1. cesium holmium cadmium telluride (CsHoCdTe3) in Cmcm, orthorhombic: r2SCAN+rVV10 hole mass (along a) 0.21 m_e, hole mass (along c) 1.0 m_e, hole mass (along b) 2.3 m_e
2. K3Tl5Br8 in R-3m: r2SCAN+rVV10 hole mass (in the ab plane) 0.42 m_e, hole mass (along c) 0.41 m_e
3. Tl2TbErSe4 in P2/m: r2SCAN+rVV10 hole mass (normal to the ab plane) 0.16 m_e, hole mass (along b) 0.45 m_e, hole mass (along a) 0.45 m_e
4. Nb2S9 in P-1: r2SCAN+rVV10 hole mass (at 40° from the normal to the ab plane) 2.3 m_e, hole mass (at 14° from b) 3.7 m_e, hole mass (at 39° from a) 9.4 m_e
5. CsLiFe2I8 in P-3: r2SCAN+U+rVV10 hole mass (in the ab plane) 3.4 m_e, hole mass (along c) 2.8 m_e
6. C16H17NO2 in P-1: r2SCAN+rVV10 hole mass (at 20° from [011]) 20 m_e, hole mass (at 16° from [01−1]) 41 m_e
7. C14H12N2O3 in Cc, monoclinic: r2SCAN+rVV10 hole mass (at 2° from the normal to the ab plane) 1.4 m_e, hole mass (at 2° from a) 46 m_e
8. La5O10Te2Cl3 in C2/m, monoclinic: r²SCAN hole mass (along b) 1.3 m_e, hole mass (at 3° from a) 8.8 m_e
9. yttrium gold sulfide (YAuS2) in P63/mmc, hexagonal: r2SCAN+rVV10 hole mass (in the ab plane) 0.77 m_e, hole mass (along c) 0.39 m_e
10. Sb4Se3S3 in Pmc21, orthorhombic: r2SCAN+rVV10 hole mass (along b) 0.76 m_e, hole mass (along a) 1.2 m_e, hole mass (along c) 4.4 m_e
11. C6H15Cl3N3Sc in P21/m, monoclinic: r2SCAN+rVV10 hole mass (at 11° from a) 3.1 m_e, hole mass (along b) 7.9 m_e, hole mass (at 11° from the normal to the ab plane) 7.9 m_e
12. lithium cobalt fluoride (Li4CoF6) in Cmcm, orthorhombic: r2SCAN+U hole mass (along a) 4.9 m_e
13. C4H6ClCuN10 in P2/c, monoclinic: r2SCAN+rVV10 hole mass (along c) 1.8 m_e
14. cesium sodium silver fluoride (CsNaAgF6) in C2, monoclinic: r²SCAN hole mass (at 18° from [10−1]) 15 m_e, hole mass (along b) 34 m_e
15. PdCs2ClF3 in Amm2, orthorhombic: r²SCAN hole mass (along a) 1.2 m_e
16. cesium manganese vanadium sulfide (Cs2MnVS4) in Fddd, orthorhombic: r2SCAN+rVV10 hole mass (along a) 1.3 m_e, hole mass (along b) 44 m_e
17. rubidium barium osmium oxide (Rb2BaOs2O7) in I4/mmm, tetragonal: r²SCAN hole mass (in the ab plane) 2.8 m_e
18. potassium silver holmium chloride (KAgHoCl5) in C2/c, monoclinic: r2SCAN+rVV10 hole mass (along b) 4.9 m_e, hole mass (at 5° from a) 6.1 m_e, hole mass (at 5° from the normal to the ab plane) 7.7 m_e
19. rhodochrosite (manganese carbonate) in R-3c, rhombohedral: r2SCAN+U hole mass (in the ab plane) 3.0 m_e, hole mass (along c) 8.3 m_e
20. YZnPS in R-3m: r2SCAN+rVV10 hole mass (in the ab plane) 0.56 m_e, hole mass (along c) 1.2 m_e
21. SnGeSe2 in Pmc21: r2SCAN+rVV10 hole mass (along b) 0.45 m_e, hole mass (along a) 0.53 m_e, hole mass (along c) 0.65 m_e
22. MnK2PO3F4 in P21/c, monoclinic: r2SCAN+U hole mass (along b) 3.0 m_e
23. barium strontium calcium selenide (BaSr2CaSe4) in P2/m, monoclinic: r2SCAN+rVV10 hole mass (at 2° from [10−1]) 0.92 m_e, hole mass (across that direction) 0.79 m_e
24. PrUO4 in R-3m: r2SCAN+U hole mass (in the ab plane) 3.1 m_e
25. SnK4As2F14 in P-1, triclinic: r²SCAN hole mass (at 8° from [110]) 8.7 m_e
26. francium plutonium oxide (Fr2PuO3) in Cmc21, orthorhombic: r2SCAN+rVV10 hole mass (along c) 1.6 m_e
27. Cs4Zr3Se14 in C2/c: r2SCAN+rVV10 hole mass (at 18° from the normal to the bc plane) 0.66 m_e, hole mass (at 18° from c) 4.3 m_e, hole mass (along b) 6.0 m_e
28. C13H16O2 in P-1: r2SCAN+rVV10 hole mass (at 29° from [1−11]) 3.3 m_e, hole mass (at 21° from [110]) 5.1 m_e, hole mass (at 11° from [1−1−1]) 9.2 m_e
29. RuOF in P42/m, tetragonal: r²SCAN hole mass (in the ab plane) 9.2 m_e, hole mass (along c) 2.2 m_e
30. yttrium iridium oxide (Y3IrO7) in Cmcm, orthorhombic: r²SCAN hole mass (along c) 2.6 m_e, hole mass (along b) 3.8 m_e, hole mass (along a) 7.5 m_e
31. Cs4SiS4 in P42/nmc, tetragonal: r2SCAN+rVV10 hole mass (in the ab plane) 2.8 m_e, hole mass (along c) 1.8 m_e
32. C12H14I2N2 in P21/c, monoclinic: r2SCAN+rVV10 hole mass (along b) 2.4 m_e, hole mass (along c) 5.9 m_e